Relaxed structures from a DFT study of Al at the Σ11 (113)[1-10] symmetric tilt grain boundary in fcc Au

They can include metastable forms and reference structures, such as a clean host or a free molecule. Learned potentials proposed many of the starting structures, and made any amorphous part.

A periodic cell (Au110), relaxed in r2SCAN with the first 15 atoms held:
110
Lattice="7.2911 4.8364 0 -7.2911 4.8364 0 0 0 27.6438" pbc="T T T"
Au -3.645 2.45 0
Au -0.729 2.45 0
Au 2.187 2.449 0
Au -2.187 7.286 0
Au 0.729 7.286 0
Au -6.562 5.073 1.371
Au -3.646 5.074 1.371
Au -0.729 5.074 1.371
Au 2.187 5.074 1.371
Au 5.104 5.074 1.371
Au -6.562 5.073 26.273
Au -3.646 5.074 26.273
Au -0.729 5.074 26.273
Au 2.187 5.074 26.273
Au 5.104 5.074 26.273
Au -2.187 2.885 2.511
Au 0.729 2.885 2.511
Au 3.645 2.885 2.511
Au -0.73 7.721 2.511
Au 2.187 7.721 2.511
Au -0.729 0.733 3.837
Au -5.104 5.569 3.836
Au -2.188 5.569 3.836
Au 0.729 5.569 3.837
Au 3.646 5.569 3.836
Au -3.646 3.386 5.013
Au -0.729 3.386 5.013
Au 2.187 3.386 5.013
Au 5.104 3.386 5.013
Au 0.729 8.222 5.013
Au 0.729 1.237 6.314
Au -3.646 6.074 6.313
Au -0.729 6.074 6.314
Au 2.187 6.074 6.314
Au 5.103 6.074 6.314
Au -5.104 3.891 7.488
Au -2.187 3.891 7.488
Au 0.729 3.891 7.488
Au 3.645 3.891 7.488
Au -0.729 8.727 7.488
Au -0.729 1.742 8.818
Au 2.187 1.742 8.817
Au -2.187 6.578 8.818
Au 0.729 6.578 8.818
Au 3.646 6.578 8.818
Au -6.562 4.396 9.95
Au -3.646 4.397 9.95
Au -0.729 4.396 9.95
Au 2.188 4.396 9.95
Au 5.104 4.396 9.95
Au -2.187 2.249 11.328
Au 0.73 2.248 11.327
Au -3.645 7.085 11.327
Au -0.729 7.085 11.328
Au 2.187 7.085 11.328
Au -6.562 4.535 12.691
Au -3.646 4.534 12.691
Au -0.729 4.535 12.691
Au 2.188 4.535 12.69
Au 5.104 4.535 12.69
Au -0.729 1.945 13.845
Au 2.187 1.945 13.845
Au -2.187 6.781 13.845
Au 0.729 6.781 13.845
Au 3.645 6.782 13.845
Au -5.104 4.196 15.16
Au -2.187 4.196 15.159
Au 0.729 4.196 15.159
Au 3.646 4.196 15.159
Au -0.729 9.033 15.159
Au -2.188 1.614 16.358
Au 0.729 1.614 16.358
Au -3.645 6.45 16.358
Au -0.729 6.45 16.358
Au 2.187 6.45 16.358
Au -3.646 3.858 17.632
Au -0.729 3.858 17.631
Au 2.188 3.858 17.631
Au 5.104 3.858 17.631
Au 0.729 8.694 17.632
Au -0.73 1.271 18.854
Au -5.104 6.107 18.854
Au -2.187 6.107 18.854
Au 0.729 6.107 18.854
Au 3.645 6.107 18.853
Au -5.104 3.52 20.117
Au -2.188 3.52 20.117
Au 0.729 3.52 20.117
Au 3.646 3.519 20.117
Au -0.729 8.356 20.117
Au 0.729 0.932 21.338
Au -3.646 5.769 21.338
Au -0.729 5.768 21.338
Au 2.188 5.768 21.338
Au 5.104 5.769 21.338
Au -3.646 3.174 22.613
Au -0.729 3.174 22.613
Au 2.187 3.174 22.613
Au -2.187 8.01 22.613
Au 0.729 8.011 22.613
Au -0.729 0.59 23.808
Au -5.104 5.426 23.808
Au -2.188 5.426 23.808
Au 0.729 5.426 23.808
Au 3.646 5.426 23.808
Au -2.188 2.838 25.129
Au 0.729 2.838 25.129
Au 3.646 2.838 25.13
Au -0.729 7.674 25.129
Au 2.187 7.674 25.129

A periodic cell (Au110), relaxed in r2SCAN with the first 15 atoms held:
110
Lattice="7.2911 4.8364 0 -7.2911 4.8364 0 0 0 27.6438" pbc="T T T"
Au -3.645 2.45 0
Au -0.729 2.45 0
Au 2.187 2.449 0
Au -2.187 7.286 0
Au 0.729 7.286 0
Au -6.562 5.073 1.371
Au -3.646 5.074 1.371
Au -0.729 5.074 1.371
Au 2.187 5.074 1.371
Au 5.104 5.074 1.371
Au -6.562 5.073 26.273
Au -3.646 5.074 26.273
Au -0.729 5.074 26.273
Au 2.187 5.074 26.273
Au 5.104 5.074 26.273
Au -2.187 2.861 2.516
Au 0.729 2.861 2.516
Au 3.645 2.861 2.516
Au -0.729 7.697 2.516
Au 2.187 7.697 2.516
Au -0.729 0.659 3.837
Au -5.104 5.496 3.837
Au -2.188 5.496 3.837
Au 0.729 5.496 3.837
Au 3.645 5.496 3.837
Au -3.646 3.277 5.029
Au -0.729 3.277 5.029
Au 2.187 3.277 5.029
Au -2.188 8.113 5.029
Au 0.729 8.113 5.029
Au 0.729 1.074 6.311
Au -3.646 5.911 6.311
Au -0.73 5.911 6.311
Au 2.187 5.911 6.311
Au 5.103 5.911 6.311
Au -5.104 3.699 7.52
Au -2.188 3.699 7.521
Au 0.728 3.699 7.521
Au 3.645 3.699 7.52
Au -0.73 8.535 7.52
Au -0.73 1.498 8.803
Au 2.187 1.498 8.803
Au -2.188 6.335 8.803
Au 0.728 6.335 8.803
Au 3.645 6.335 8.803
Au -3.646 4.118 9.995
Au -0.73 4.118 9.995
Au 2.186 4.118 9.995
Au 5.103 4.118 9.994
Au 0.728 8.954 9.994
Au -2.189 1.921 11.316
Au 0.728 1.921 11.316
Au -3.647 6.757 11.316
Au -0.73 6.757 11.316
Au 2.186 6.757 11.316
Au -5.105 4.546 12.459
Au -2.189 4.546 12.46
Au 0.728 4.546 12.46
Au 3.644 4.546 12.459
Au 6.561 4.546 12.459
Au -0.731 2.331 13.832
Au 2.186 2.332 13.832
Au -2.189 7.168 13.832
Au 0.727 7.168 13.832
Au 3.644 7.168 13.832
Au -5.106 4.552 15.201
Au -2.19 4.551 15.202
Au 0.727 4.551 15.202
Au 3.643 4.551 15.201
Au 6.56 4.551 15.201
Au -2.189 1.928 16.345
Au 0.727 1.928 16.345
Au -3.648 6.765 16.345
Au -0.731 6.765 16.345
Au 2.185 6.764 16.345
Au -3.648 4.128 17.664
Au -0.731 4.128 17.664
Au 2.185 4.128 17.664
Au 5.102 4.128 17.664
Au 0.727 8.965 17.664
Au -0.731 1.509 18.853
Au 2.185 1.509 18.853
Au -2.189 6.346 18.853
Au 0.727 6.345 18.853
Au 3.644 6.345 18.853
Au -5.106 3.709 20.135
Au -2.189 3.709 20.135
Au 0.727 3.709 20.135
Au 3.644 3.709 20.135
Au -0.731 8.545 20.135
Au 0.728 1.084 21.34
Au -3.647 5.92 21.34
Au -0.731 5.92 21.34
Au 2.186 5.92 21.34
Au 5.102 5.92 21.34
Au -3.647 3.283 22.623
Au -0.73 3.283 22.623
Au 2.186 3.283 22.623
Au -2.189 8.12 22.622
Au 0.728 8.12 22.622
Au -0.73 0.664 23.811
Au -5.105 5.5 23.811
Au -2.188 5.5 23.811
Au 0.728 5.5 23.811
Au 3.645 5.5 23.811
Au -2.188 2.863 25.131
Au 0.729 2.862 25.131
Au 3.645 2.863 25.131
Au -0.73 7.699 25.131
Au 2.187 7.699 25.131

A slab (AlAu109), relaxed in r2SCAN with the first 15 atoms held:
110
Lattice="7.2911 4.8364 0 -7.2911 4.8364 0 0 0 38.85" pbc="T T F"
Au -6.555 5.043 18.676
Au -3.639 5.044 18.676
Au -0.722 5.044 18.676
Au 2.194 5.044 18.676
Au 5.11 5.044 18.676
Au -0.733 2.415 20.056
Au 2.183 2.415 20.056
Au -2.192 7.251 20.056
Au 0.725 7.251 20.056
Au 3.641 7.251 20.056
Au -6.576 5.046 21.42
Au -3.66 5.047 21.42
Au -0.744 5.047 21.42
Au 2.173 5.047 21.42
Au 5.089 5.047 21.42
Au -3.64 2.515 6.469
Au -0.724 2.515 6.469
Au 2.191 2.514 6.472
Au -2.182 7.351 6.47
Au 0.733 7.352 6.467
Au -5.1 4.704 7.405
Au -2.182 4.705 7.402
Au 0.734 4.706 7.401
Au 3.65 4.705 7.402
Au 6.567 4.706 7.4
Au -2.183 1.904 8.834
Au 0.733 1.904 8.836
Au -3.64 6.74 8.835
Au -0.723 6.741 8.835
Au 2.192 6.741 8.833
Au -3.641 4.108 10.017
Au -0.725 4.109 10.017
Au 2.192 4.109 10.016
Au 5.109 4.109 10.016
Au 0.734 8.945 10.018
Au -0.725 1.481 11.277
Au 2.193 1.48 11.277
Au -2.183 6.317 11.276
Au 0.734 6.317 11.276
Au 3.65 6.317 11.275
Au -5.098 3.693 12.528
Au -2.183 3.693 12.527
Au 0.734 3.693 12.527
Au 3.65 3.692 12.526
Au -0.725 8.529 12.527
Au 0.733 1.067 13.743
Au -3.641 5.903 13.744
Au -0.724 5.903 13.742
Au 2.192 5.904 13.742
Au 5.107 5.904 13.743
Au -3.641 3.264 15.029
Au -0.725 3.263 15.028
Au 2.192 3.264 15.027
Au -2.183 8.101 15.027
Au 0.734 8.1 15.028
Au -0.725 0.64 16.214
Au -5.1 5.477 16.213
Au -2.183 5.477 16.212
Au 0.734 5.477 16.212
Au 3.65 5.478 16.214
Au -2.183 2.836 17.538
Au 0.734 2.835 17.537
Au 3.649 2.835 17.536
Au -0.727 7.671 17.536
Au 2.19 7.672 17.538
Au -2.199 2.843 22.574
Au 0.719 2.846 22.579
Au 3.634 2.845 22.575
Au -0.743 7.682 22.573
Au 2.174 7.679 22.572
Au -0.746 0.657 23.879
Au -5.117 5.486 23.878
Au -2.196 5.488 23.875
Au 0.722 5.485 23.882
Au 3.632 5.482 23.889
Au -3.654 3.268 25.08
Au -0.747 3.286 25.092
Au 2.172 3.272 25.097
Au -2.191 8.12 25.087
Au 0.718 8.112 25.078
Au 0.697 1.086 26.341
Au -3.649 5.898 26.329
Au -0.734 5.918 26.351
Au 2.179 5.896 26.364
Au 5.092 5.931 26.367
Au -5.104 3.68 27.542
Au -2.179 3.719 27.61
Au 0.682 3.72 27.611
Au 3.655 3.696 27.551
Au -0.73 8.549 27.575
Au 2.174 1.488 28.784
Au -2.22 6.373 28.837
Au -0.766 1.563 28.863
Au 0.748 6.333 28.858
Au 3.62 6.308 28.885
Au 2.281 4.019 29.98
Au -3.676 4.166 29.99
Au 0.745 9.024 29.973
Au 5.105 4.058 30.059
Au -0.823 4.41 30.253
Au -2.239 2.221 31.38
Au 0.52 2.261 31.376
Au -0.453 7.014 31.511
Au 2.311 7.199 31.709
Au -2.701 5.74 32.102
Al 2.853 2.639 32.296
Au 1.07 4.833 32.364
Au 6.523 4.823 32.361
Au -5.288 5.03 32.41
Au 3.81 4.886 32.554

A slab (AlAu109), relaxed in r2SCAN with the first 15 atoms held:
110
Lattice="7.2911 4.8364 0 -7.2911 4.8364 0 0 0 38.85" pbc="T T F"
Au -6.555 5.043 18.676
Au -3.639 5.044 18.676
Au -0.722 5.044 18.676
Au 2.194 5.044 18.676
Au 5.11 5.044 18.676
Au -0.733 2.415 20.056
Au 2.183 2.415 20.056
Au -2.192 7.251 20.056
Au 0.725 7.251 20.056
Au 3.641 7.251 20.056
Au -6.576 5.046 21.42
Au -3.66 5.047 21.42
Au -0.744 5.047 21.42
Au 2.173 5.047 21.42
Au 5.089 5.047 21.42
Au -3.642 2.65 6.46
Au -0.741 2.608 6.52
Au 0.747 7.442 6.52
Au 2.263 2.576 6.648
Au -2.248 7.414 6.646
Au 3.651 4.871 7.321
Au 0.735 4.786 7.371
Au 6.565 4.789 7.368
Au -5.083 4.774 7.524
Au -2.203 4.776 7.524
Al -3.641 6.723 8.839
Au 0.712 1.911 8.872
Au -2.197 1.951 8.869
Au -0.704 6.746 8.873
Au 2.205 6.787 8.869
Au 2.248 4.068 9.925
Au 5.052 4.067 9.924
Au -3.642 4.188 10.025
Au -0.675 4.11 10.059
Au 0.682 8.946 10.058
Au 2.214 1.513 11.227
Au -2.207 6.349 11.228
Au -0.746 1.468 11.296
Au 0.754 6.304 11.297
Au 3.65 6.312 11.281
Au -5.099 3.711 12.524
Au -2.184 3.711 12.524
Au 0.754 3.691 12.533
Au 3.65 3.713 12.543
Au -0.746 8.527 12.533
Au 0.737 1.071 13.738
Au -3.642 5.918 13.728
Au -0.729 5.908 13.739
Au 2.192 5.921 13.754
Au 5.108 5.921 13.755
Au -3.641 3.275 15.03
Au -0.726 3.271 15.029
Au 2.189 3.268 15.035
Au -2.181 8.104 15.035
Au 0.734 8.107 15.029
Au -0.724 0.645 16.215
Au -5.098 5.482 16.207
Au -2.185 5.483 16.208
Au 0.732 5.481 16.215
Au 3.65 5.481 16.214
Au -2.184 2.836 17.54
Au 0.731 2.834 17.541
Au 3.649 2.834 17.54
Au -0.724 7.671 17.541
Au 2.191 7.672 17.539
Au -2.2 2.842 22.572
Au 0.717 2.842 22.573
Au 3.634 2.841 22.571
Au -0.741 7.678 22.573
Au 2.176 7.678 22.572
Au -0.741 0.645 23.879
Au -5.116 5.481 23.88
Au -2.2 5.481 23.88
Au 0.716 5.481 23.879
Au 3.633 5.482 23.879
Au -3.658 3.271 25.089
Au -0.742 3.27 25.087
Au 2.175 3.271 25.087
Au -2.201 8.107 25.087
Au 0.716 8.107 25.088
Au 2.174 5.906 26.349
Au 5.091 5.906 26.349
Au 0.717 1.069 26.351
Au -3.658 5.905 26.351
Au -0.742 5.906 26.351
Au -5.117 3.691 27.572
Au -2.2 3.691 27.572
Au 0.716 3.691 27.571
Au 3.633 3.691 27.571
Au -0.742 8.528 27.571
Au -0.743 1.489 28.846
Au 2.174 1.489 28.846
Au -2.2 6.325 28.846
Au 0.717 6.325 28.846
Au 3.633 6.325 28.845
Au -3.659 4.12 30.019
Au -0.742 4.121 30.018
Au 2.174 4.121 30.018
Au 5.091 4.121 30.018
Au 0.716 8.957 30.018
Au -2.201 2.092 31.46
Au 0.716 2.092 31.458
Au -3.659 6.927 31.455
Au -0.742 6.928 31.458
Au 2.175 6.929 31.46
Au -5.117 4.737 32.383
Au -2.2 4.737 32.383
Au 0.717 4.738 32.383
Au 3.632 4.737 32.384
Au 6.548 4.738 32.383

A slab (AlAu110), relaxed in r2SCAN with the first 15 atoms held:
111
Lattice="7.2911 4.8364 0 -7.2911 4.8364 0 0 0 38.85" pbc="T T F"
Au -6.555 5.043 18.676
Au -3.639 5.044 18.676
Au -0.722 5.044 18.676
Au 2.194 5.044 18.676
Au 5.11 5.044 18.676
Au -0.733 2.415 20.056
Au 2.183 2.415 20.056
Au -2.192 7.251 20.056
Au 0.725 7.251 20.056
Au 3.641 7.251 20.056
Au -6.576 5.046 21.42
Au -3.66 5.047 21.42
Au -0.744 5.047 21.42
Au 2.173 5.047 21.42
Au 5.089 5.047 21.42
Al -3.638 5.244 5.809
Au 2.227 2.435 6.31
Au -3.637 2.745 6.339
Au -2.212 7.272 6.31
Au -0.626 2.449 6.415
Au 0.642 7.286 6.416
Au 3.654 4.816 7.145
Au 0.89 4.661 7.325
Au 6.419 4.661 7.327
Au -5.362 4.641 7.561
Au -1.91 4.642 7.557
Au -2.192 1.906 8.764
Au 0.733 1.981 8.841
Au -3.638 6.712 8.846
Au 2.208 6.742 8.764
Au -0.718 6.818 8.841
Au -3.638 4.101 9.987
Au 2.225 4.131 9.976
Au 5.08 4.132 9.976
Au -0.687 4.128 10.068
Au 0.701 8.964 10.069
Au 3.652 6.333 11.247
Au -0.746 1.49 11.266
Au 2.182 1.49 11.282
Au -2.169 6.326 11.282
Au 0.759 6.326 11.266
Au -5.088 3.702 12.524
Au -2.19 3.703 12.524
Au 0.744 3.698 12.534
Au 3.652 3.704 12.502
Au -0.732 8.534 12.534
Au 0.724 1.071 13.748
Au -3.64 5.918 13.736
Au -0.713 5.908 13.748
Au 2.2 5.91 13.741
Au 5.103 5.91 13.741
Au -3.64 3.27 15.03
Au -0.729 3.266 15.025
Au 2.196 3.267 15.021
Au -2.184 8.104 15.021
Au 0.74 8.102 15.025
Au -0.725 0.639 16.213
Au -5.097 5.481 16.209
Au -2.183 5.481 16.209
Au 0.735 5.476 16.213
Au 3.651 5.479 16.209
Au -2.182 2.835 17.54
Au 0.734 2.833 17.535
Au 3.65 2.834 17.539
Au -0.726 7.67 17.535
Au 2.19 7.671 17.54
Au -2.199 2.842 22.573
Au 0.717 2.842 22.573
Au 3.633 2.843 22.571
Au -0.741 7.678 22.573
Au 2.175 7.679 22.573
Au -0.742 0.647 23.88
Au -5.116 5.483 23.881
Au -2.201 5.483 23.881
Au 0.716 5.483 23.88
Au 3.632 5.484 23.88
Au -3.659 3.273 25.089
Au -0.742 3.274 25.09
Au 2.175 3.274 25.09
Au -2.202 8.111 25.09
Au 0.715 8.11 25.091
Au 0.715 1.074 26.35
Au -3.659 5.911 26.352
Au -0.743 5.91 26.35
Au 2.173 5.91 26.352
Au 5.09 5.91 26.352
Au -5.117 3.696 27.574
Au -2.203 3.696 27.574
Au 0.715 3.697 27.574
Au 3.631 3.697 27.576
Au -0.744 8.533 27.574
Au -0.743 1.494 28.849
Au 2.172 1.495 28.848
Au -2.202 6.331 28.848
Au 0.714 6.331 28.848
Au 3.631 6.33 28.849
Au -3.661 4.127 30.022
Au -0.743 4.127 30.021
Au 2.172 4.127 30.023
Au 5.089 4.127 30.023
Au 0.713 8.963 30.021
Au -2.202 2.096 31.458
Au 0.714 2.098 31.463
Au -3.661 6.932 31.459
Au -0.745 6.934 31.463
Au 2.171 6.933 31.459
Au -5.12 4.742 32.386
Au -2.202 4.742 32.386
Au 0.713 4.743 32.389
Au 3.63 4.743 32.387
Au 6.548 4.743 32.389

A slab (AlAu109), relaxed in r2SCAN with the first 15 atoms held:
110
Lattice="7.2911 4.8364 0 -7.2911 4.8364 0 0 0 38.85" pbc="T T F"
Au -6.555 5.043 18.676
Au -3.639 5.044 18.676
Au -0.722 5.044 18.676
Au 2.194 5.044 18.676
Au 5.11 5.044 18.676
Au -0.733 2.415 20.056
Au 2.183 2.415 20.056
Au -2.192 7.251 20.056
Au 0.725 7.251 20.056
Au 3.641 7.251 20.056
Au -6.576 5.046 21.42
Au -3.66 5.047 21.42
Au -0.744 5.047 21.42
Au 2.173 5.047 21.42
Au 5.089 5.047 21.42
Au -3.6 2.529 6.515
Au 2.159 2.529 6.514
Au -0.722 2.554 6.503
Au -2.141 7.434 6.552
Au 0.694 7.434 6.555
Au -5.086 4.705 7.465
Au -2.168 4.737 7.46
Au 0.724 4.735 7.465
Au 3.642 4.707 7.464
Au -2.142 1.85 8.816
Au 0.698 1.849 8.814
Au -3.65 6.778 8.846
Au 2.205 6.778 8.845
Au -0.723 6.765 8.868
Au -3.633 4.131 10.037
Au -0.722 4.088 10.024
Au 2.188 4.13 10.037
Au 5.123 4.121 9.995
Au 0.723 8.957 9.996
Au -0.722 1.467 11.27
Au 2.181 1.493 11.274
Au -2.185 6.324 11.284
Au 0.74 6.324 11.284
Au 3.663 6.329 11.274
Au -5.091 3.696 12.531
Au -2.175 3.693 12.533
Au 0.729 3.693 12.532
Au 3.645 3.696 12.531
Au -0.723 8.524 12.517
Au 0.734 1.063 13.74
Au -3.642 5.905 13.743
Au -0.724 5.904 13.748
Au 2.195 5.904 13.743
Au 5.111 5.899 13.74
Au -3.638 3.263 15.03
Au -0.723 3.262 15.03
Au 2.19 3.263 15.029
Au -2.182 8.101 15.023
Au 0.735 8.101 15.022
Au -0.724 0.639 16.213
Au -5.1 5.477 16.213
Au -2.184 5.477 16.214
Au 0.736 5.478 16.214
Au 3.652 5.476 16.213
Au -2.184 2.834 17.539
Au 0.733 2.834 17.537
Au 3.651 2.834 17.536
Au -0.724 7.671 17.535
Au 2.19 7.671 17.536
Au -2.198 2.841 22.571
Au 0.718 2.844 22.575
Au 3.635 2.841 22.57
Au -0.739 7.681 22.576
Au 2.175 7.681 22.575
Au -0.737 0.65 23.882
Au -5.118 5.486 23.882
Au -2.194 5.487 23.881
Au 0.718 5.49 23.878
Au 3.63 5.486 23.881
Au -3.646 3.277 25.079
Au -0.733 3.279 25.087
Au 2.17 3.279 25.087
Au -2.209 8.114 25.08
Au 0.719 8.122 25.093
Au -3.665 5.913 26.341
Au 5.104 5.913 26.341
Au 0.719 1.082 26.369
Au -0.731 5.917 26.352
Au 2.169 5.917 26.351
Au -5.102 3.701 27.562
Au -2.174 3.703 27.579
Au 0.72 3.708 27.597
Au 3.613 3.703 27.58
Au -0.75 8.537 27.562
Au -2.233 6.344 28.796
Au 3.672 6.344 28.795
Au -0.707 1.512 28.883
Au 2.147 1.512 28.882
Au 0.721 6.317 28.872
Au -3.653 4.191 30.009
Au 5.095 4.192 30.009
Au 0.721 8.926 30.002
Au -0.724 4.123 30.086
Au 2.166 4.123 30.087
Au -1.001 6.857 31.302
Au 2.445 6.856 31.303
Au -2.043 2.036 31.524
Au -3.805 6.872 31.522
Au 0.722 2.192 31.702
Au -2.29 4.661 32.433
Au 3.734 4.66 32.434
Au -5.144 4.647 32.539
Au 6.587 4.646 32.54
Au 0.721 4.957 32.516
Al 0.722 7.456 33.057

A slab (Au110), relaxed in r2SCAN with the first 15 atoms held:
110
Lattice="7.2911 4.8364 0 -7.2911 4.8364 0 0 0 38.85" pbc="T T F"
Au -6.555 5.043 18.676
Au -3.639 5.044 18.676
Au -0.722 5.044 18.676
Au 2.194 5.044 18.676
Au 5.11 5.044 18.676
Au -0.733 2.415 20.056
Au 2.183 2.415 20.056
Au -2.192 7.251 20.056
Au 0.725 7.251 20.056
Au 3.641 7.251 20.056
Au -6.576 5.046 21.42
Au -3.66 5.047 21.42
Au -0.744 5.047 21.42
Au 2.173 5.047 21.42
Au 5.089 5.047 21.42
Au -3.605 2.531 6.516
Au 2.154 2.531 6.516
Au -0.726 2.555 6.505
Au -2.144 7.436 6.554
Au 0.69 7.436 6.557
Au -5.089 4.708 7.464
Au -2.172 4.739 7.461
Au 0.72 4.738 7.463
Au 3.638 4.708 7.465
Au 0.694 1.849 8.815
Au -2.146 1.85 8.817
Au -3.653 6.779 8.846
Au 2.202 6.779 8.847
Au -0.727 6.766 8.87
Au -3.636 4.132 10.037
Au -0.726 4.089 10.024
Au 2.185 4.131 10.038
Au 5.12 4.121 9.995
Au 0.72 8.958 9.996
Au -0.725 1.468 11.27
Au 2.179 1.494 11.274
Au -2.188 6.325 11.284
Au 0.737 6.325 11.284
Au 3.661 6.33 11.275
Au -5.093 3.697 12.531
Au -2.177 3.694 12.532
Au 0.727 3.694 12.532
Au 3.643 3.697 12.531
Au -0.725 8.525 12.517
Au 0.732 1.064 13.74
Au -3.643 5.905 13.743
Au -0.725 5.904 13.749
Au 2.193 5.905 13.744
Au 5.11 5.9 13.74
Au -3.639 3.265 15.029
Au -0.725 3.263 15.03
Au 2.189 3.264 15.029
Au -2.183 8.103 15.022
Au 0.734 8.103 15.022
Au -0.725 0.641 16.213
Au -5.101 5.478 16.213
Au -2.185 5.479 16.213
Au 0.735 5.479 16.214
Au 3.651 5.477 16.213
Au -2.185 2.834 17.54
Au 0.733 2.834 17.539
Au 3.65 2.834 17.537
Au -0.726 7.671 17.535
Au 2.19 7.671 17.536
Au -2.2 2.844 22.57
Au 0.718 2.842 22.57
Au 3.635 2.844 22.57
Au -0.739 7.682 22.576
Au 2.174 7.682 22.575
Au -0.743 0.65 23.882
Au -5.114 5.487 23.883
Au -2.199 5.487 23.88
Au 0.717 5.49 23.874
Au 3.634 5.487 23.88
Au -3.654 3.278 25.084
Au -0.739 3.279 25.081
Au 2.173 3.278 25.081
Au -2.203 8.115 25.085
Au 0.718 8.12 25.096
Au 0.717 1.083 26.349
Au -0.737 5.919 26.345
Au 2.172 5.919 26.343
Au -3.656 5.917 26.355
Au 5.092 5.917 26.355
Au -5.109 3.71 27.573
Au -2.185 3.707 27.571
Au 0.718 3.708 27.574
Au 3.621 3.707 27.572
Au -0.747 8.547 27.573
Au -2.218 6.342 28.82
Au 0.718 6.34 28.831
Au 3.653 6.342 28.819
Au -0.726 1.506 28.853
Au 2.162 1.507 28.852
Au -0.726 4.113 30.048
Au 2.163 4.112 30.048
Au -3.649 4.158 30.021
Au 5.085 4.159 30.022
Au 0.718 8.975 30.027
Au -0.887 6.835 31.269
Au 2.323 6.835 31.268
Au -2.117 2.023 31.474
Au 0.718 2.08 31.531
Au -3.738 6.86 31.474
Au -2.231 4.659 32.416
Au 3.667 4.66 32.418
Au -5.108 4.671 32.483
Au 6.545 4.671 32.483
Au 0.719 4.754 32.47
Au 0.719 7.366 33.431

A slab (AlAu109), relaxed in r2SCAN with the first 15 atoms held:
110
Lattice="7.2911 4.8364 0 -7.2911 4.8364 0 0 0 38.85" pbc="T T F"
Au -6.555 5.043 18.676
Au -3.639 5.044 18.676
Au -0.722 5.044 18.676
Au 2.194 5.044 18.676
Au 5.11 5.044 18.676
Au -0.733 2.415 20.056
Au 2.183 2.415 20.056
Au -2.192 7.251 20.056
Au 0.725 7.251 20.056
Au 3.641 7.251 20.056
Au -6.576 5.046 21.42
Au -3.66 5.047 21.42
Au -0.744 5.047 21.42
Au 2.173 5.047 21.42
Au 5.089 5.047 21.42
Au -3.642 2.519 6.472
Au -0.725 2.519 6.474
Au 2.191 2.519 6.471
Au -2.183 7.355 6.471
Au 0.734 7.356 6.469
Au -5.1 4.709 7.402
Au -2.183 4.709 7.402
Au 0.733 4.71 7.4
Au 3.649 4.709 7.402
Au 6.566 4.708 7.404
Au -2.184 1.905 8.836
Au 0.734 1.905 8.837
Au -3.642 6.741 8.836
Au -0.725 6.742 8.834
Au 2.191 6.742 8.836
Au -3.641 4.111 10.018
Au -0.725 4.111 10.017
Au 2.191 4.111 10.017
Au 5.108 4.11 10.017
Au 0.734 8.947 10.018
Au -0.726 1.484 11.278
Au 2.192 1.484 11.279
Au -2.183 6.321 11.276
Au 0.733 6.321 11.276
Au 3.65 6.321 11.278
Au -5.1 3.695 12.529
Au -2.183 3.696 12.528
Au 0.733 3.696 12.527
Au 3.65 3.696 12.527
Au -0.725 8.532 12.527
Au 0.733 1.068 13.744
Au -3.641 5.905 13.744
Au -0.725 5.905 13.742
Au 2.191 5.904 13.743
Au 5.107 5.905 13.745
Au -3.642 3.265 15.028
Au -0.726 3.265 15.028
Au 2.192 3.266 15.027
Au -2.183 8.102 15.028
Au 0.733 8.102 15.029
Au -0.725 0.643 16.215
Au -5.099 5.479 16.214
Au -2.182 5.479 16.213
Au 0.732 5.479 16.214
Au 3.649 5.48 16.215
Au -2.183 2.836 17.538
Au 0.733 2.836 17.535
Au 3.649 2.836 17.536
Au -0.727 7.673 17.537
Au 2.191 7.672 17.537
Au -2.2 2.844 22.574
Au 0.72 2.844 22.576
Au 3.634 2.844 22.578
Au -0.742 7.682 22.581
Au 2.175 7.683 22.581
Au -0.736 0.639 23.877
Au -5.12 5.484 23.882
Au -2.205 5.484 23.881
Au 0.714 5.486 23.873
Au 3.639 5.484 23.873
Au -3.657 3.271 25.089
Au -0.734 3.257 25.078
Au 2.175 3.266 25.09
Au -2.206 8.104 25.103
Au 0.712 8.11 25.099
Au -0.753 5.889 26.329
Au 2.187 5.903 26.313
Au 0.705 1.067 26.381
Au -3.681 5.904 26.354
Au 5.122 5.883 26.351
Au -2.176 3.678 27.543
Au -5.138 3.726 27.592
Au 0.734 3.681 27.59
Au 3.596 3.72 27.597
Au -0.73 8.537 27.608
Au -2.226 6.405 28.819
Au 0.728 6.356 28.767
Au 3.661 6.42 28.802
Au 2.164 1.59 28.906
Au -0.682 1.507 29.01
Au -3.647 4.2 29.937
Au -0.725 4.195 29.938
Au 5.039 4.194 29.971
Au 2.242 4.39 30.144
Au 0.708 8.777 30.179
Al -0.515 1.045 31.602
Au 0.49 6.008 31.736
Au -2.28 5.814 31.773
Au -5.213 5.571 31.94
Au 2.619 7.583 32.057
Au -1.967 3.151 32.228
Au 0.758 3.178 32.189
Au 3.438 3.054 32.393
Au -1.018 8.241 32.373
Au 4.383 5.522 32.484
